DFT results

Task: estimate the r2SCAN+rVV10 result for CoScVS4 (C2/m).
Answer: formation energy from the elements -1.17 eV atom⁻¹

Q: What does r2SCAN+rVV10 give for BiSc2F3 (P2/m)?
A: The theoretical band gap is 0.00 eV.